Simulation summary

C$_4$H$_6$N$_4$O$_3$Se$_2$ (space group P$\bar{1}$, #2) / rVV10 / theoretical bandgap energy 2.98 eV
CsKNaAs (space group P$\bar{3}$m1, #164), in the unit cell of CsKNaP / PBEsol / theoretical bandgap energy 0.38 eV
In$_2$Zn$_2$O$_5$ (space group P$\bar{3}$m1, #164) / r2SCANh / theoretical bandgap energy 2.37 eV [measured: In2Zn2O5 (phase not stated): band gap 2.9 eV (3.6e+20 carriers per cm³)]
ScGaAlN$_3$ (space group P3m1, #156) / HSE06 / theoretical bandgap energy 2.55 eV